Formula	Space group	Theory	Result
LaScAu	P4/nmm	r2SCAN	N_5d(EF) of La in states/(eV·La atom) 0.95; N_4f(EF) of La in states/(eV·La atom) 0.10; N_3d(EF) of Sc in states/(eV·Sc atom) 0.90; N_5d(EF) of Au in states/(eV·Au atom) 0.048
Ca2Pt6P	C2/m	r2SCAN	N_3d(EF) of Ca in states/(eV·Ca atom) 0.14; N_5d(EF) of Pt in states/(eV·Pt atom) 0.34; N_3p(EF) of P in states/(eV·P atom) 0.30
CeBi2Cu2O4S2	I4/mmm	r2SCAN	N_5d(EF) of Ce in states/(eV·Ce atom) 0.020; N_4f(EF) of Ce in states/(eV·Ce atom) 2.21; N_6s(EF) of Bi in states/(eV·Bi atom) 0.014; N_6p(EF) of Bi in states/(eV·Bi atom) 0.058; N_3d(EF) of Cu in states/(eV·Cu atom) 0.63; N_2p(EF) of O in states/(eV·O atom) 0.022
tetragonal MoSi2	-	r2SCAN	N_4d(EF) of Mo in states/(eV·Mo atom) 0.14; N_3p(EF) of Si in states/(eV·Si atom) 0.031
Mo3ReBe8	P3m1	r2SCAN	N_4d(EF) of Mo in states/(eV·Mo atom) 0.50; N_5d(EF) of Re in states/(eV·Re atom) 0.43
La5Ge2As	I4/mcm	r2SCAN	N_5d(EF) of La in states/(eV·La atom) 0.81; N_4f(EF) of La in states/(eV·La atom) 0.078; N_4s(EF) of Ge in states/(eV·Ge atom) 0.011; N_4p(EF) of Ge in states/(eV·Ge atom) 0.14; N_4s(EF) of As in states/(eV·As atom) 0.011; N_4p(EF) of As in states/(eV·As atom) 0.088
Fe2P	P-62m	r2SCAN	N_3d(EF) of Fe in states/(eV·Fe atom) 0.61; N_3p(EF) of P in states/(eV·P atom) 0.059
Pd2Au3Zn4	C2/m	r2SCAN	N_4d(EF) of Pd in states/(eV·Pd atom) 0.14; N_5d(EF) of Au in states/(eV·Au atom) 0.052; N_3d(EF) of Zn in states/(eV·Zn atom) 0.006
Cr2MnRu	Pmmm	r2SCAN	N_3d(EF) of Cr in states/(eV·Cr atom) 0.56; N_3d(EF) of Mn in states/(eV·Mn atom) 0.18; N_4d(EF) of Ru in states/(eV·Ru atom) 0.92
Rh2Sb	Fm-3m	r2SCAN	N_4d(EF) of Rh in states/(eV·Rh atom) 0.46; N_5s(EF) of Sb in states/(eV·Sb atom) 0.036; N_5p(EF) of Sb in states/(eV·Sb atom) 0.16
FeNi5Rh4	C2/m	r2SCAN	N_3d(EF) of Fe in states/(eV·Fe atom) 0.39; N_3d(EF) of Ni in states/(eV·Ni atom) 0.85; N_4d(EF) of Rh in states/(eV·Rh atom) 0.81
Mg2Ga	P-62c	r2SCAN	N_4s(EF) of Ga in states/(eV·Ga atom) 0.066; N_4p(EF) of Ga in states/(eV·Ga atom) 0.47